the reaction Co(CO)2(NO)(g) + e⁻ → Co(CO)2(g) + NO⁺(g) + 2e⁻ was studied in ωB97M-V//ωB97X-D3(BJ) (remark: not checked against measurements; the double hybrid and the other functionals disagree; spin-contaminated), where its 0 K thermochemical threshold energy equals 10.86 eV.
the gas-phase dissociative electron attachment e⁻ + InMe(nBu) → InMe + nBu⁻ was studied in CCSD(T)//ωB97X-D3(BJ) (remark: not checked against measurements), where its 0 K thermochemical threshold energy equals 0.88 eV.
the gas-phase dissociative ionization e⁻ + SiH3Et → SiH2Et + H⁺ + 2 e⁻ was studied in ωB97M-V//ωB97X-D3(BJ) (remark: not checked against measurements), where its 0 K thermochemical threshold energy equals 17.41 eV.
dissociative electron attachment to gas-phase SiH3(NC4H8) yielding SiH2(NC4H8)⁻ + H (ligand: pyrrolidino) was studied in B2GP-PLYP-D3(BJ)//ωB97X-D3(BJ) (remark: not checked against measurements), where its 0 K thermochemical threshold energy equals 2.67 eV.
the gas-phase ion-pair formation e⁻ + SiH2(SH) → SiH2⁺ + SH⁻ + e⁻ was studied in r2SCAN-D4//ωB97X-D3(BJ) (remark: not checked against measurements), where its 0 K thermochemical threshold energy equals 9.83 eV.
Within ωB97M-V//ωB97X-D3(BJ), dissociative electron capture by gaseous Sn(O)H to give SnH + O⁻ (remark: not checked against measurements) is found to have a 0 K thermochemical threshold energy of 2.05 eV.
the gas-phase ion-pair formation e⁻ + Mo(EtCp)H2 → MoH2⁺ (rearranged) + EtCp⁻ + e⁻ was studied in B2GP-PLYP-D3(BJ)//ωB97X-D3(BJ) (remark: not checked against measurements), where its 0 K thermochemical threshold energy equals 8.90 eV.
the gas-phase dissociative electron attachment e⁻ + TaO2(OH) → TaO(OH) + O⁻ was studied in r2SCAN-D4//ωB97X-D3(BJ) (remark: not checked against measurements), where its 0 K thermochemical threshold energy equals 5.34 eV.
dissociative electron ionisation of an isolated ZnCl molecule (products: Zn, Cl⁺, 2 e⁻) was studied in r2SCAN-D4//ωB97X-D3(BJ) (remark: not checked against measurements), where its 0 K thermochemical threshold energy equals 15.38 eV.
Within B2GP-PLYP-D3(BJ)//ωB97X-D3(BJ), the gas-phase dissociative electron attachment e⁻ + TaCl3(OtBu) → TaCl2(OtBu) + Cl⁻ (remark: not checked against measurements) is found to have a 0 K thermochemical threshold energy of 0.83 eV.
the gas-phase dissociative ionization e⁻ + Mo(CO)(PMe3) → Mo(PMe3) + CO⁺ + 2 e⁻ was studied in PBE0-D3(BJ)//ωB97X-D3(BJ) (remark: not checked against measurements; a ground state's spin is unsure), where its 0 K thermochemical threshold energy equals 15.72 eV.
Within r2SCAN-D4//ωB97X-D3(BJ), the gas-phase dissociative electron attachment e⁻ + ReO2(OMe) → ReO(OMe)⁻ + O (remark: not checked against measurements) is found to have a 0 K thermochemical threshold energy of 5.68 eV.